Crystal; Method; Remark; Excess migration barrier over bulk for the easiest direction [eV]; Migration barrier in the easiest direction minus the bulk's, plus the segregation energy [eV]
diffusion of the pair of substitutional P and a vacancy on Ni sites along the Σ7 (321)[-111] symmetric tilt grain boundary in CsCl-type NiAl; GGA-PBEsol; "not checked against measurements; a path might leave an antisite behind"; -0.21; -1.63
diffusion of the pair of substitutional Cl and a vacancy on N sites along the (10-12) twin boundary in WC-type TaN; GGA-PBEsol; "not checked against measurements; not relaxed in its magnetic state"; -0.28; -4.63